gaseous ReO3H⁺ (doublet, rearranged, cation of: hydridotrioxorhenium) was studied in ωB97X-D3(BJ), where its shortest Re-O distance equals 1.657 Å and its Re-H distance equals 2.667 Å.
gaseous ReO3Cl⁻ (doublet, anion of: chlorotrioxorhenium) was studied in ωB97X-D3(BJ), where its shortest Re-O distance (center to ligand) equals 1.717 Å, its longest Re-O distance (center to ligand) equals 1.760 Å, its Re-Cl distance equals 2.340 Å, its smallest Cl-Re-O angle equals 91 degrees, its largest Cl-Re-O angle equals 113 degrees and its smallest O-Re-O angle equals 110 degrees.
gaseous ReO3(OMe) was studied in PBE0-D3(BJ), where its shortest Re-O distance (centre to ligand) equals 1.692 Å, its longest Re-O distance (centre to ligand) equals 1.838 Å, its intrinsic atomic orbital charge on the central Re equals 2.10 e and its Bader charge on the central Re equals 2.94 e.
gaseous ReO(OH) (name: hydroxooxorhenium) was studied in ωB97X-D3(BJ), where its shortest Re-O distance (center to ligand) equals 1.672 Å, its longest Re-O distance (center to ligand) equals 1.845 Å and its O-Re-O angle equals 145 degrees.